According to DFT-PBE, CdSnTe2 (R-3m) (remark: without LO-TO splitting) has a highest zone-center phonon frequency of 120 cm-1.